When vacancy-ordered double perovskite Cs2ZrBr6 (space group Fm-3m) is calculated with r²SCAN+rVV10, the atomic volume is 34.8 Å^3/atom.
When zincblende SiGe is calculated with GFN1-xTB (tight binding), the atomic volume is 23.1 Å^3/atom.